Calculations on Li2ZnGeTe4 (#121) with PBEsol yield a mean electron effective mass of 0.21 electron masses.
With PBEsol, we obtain for LaAgTe2 (#19) a mean electron effective mass of 0.56 electron masses.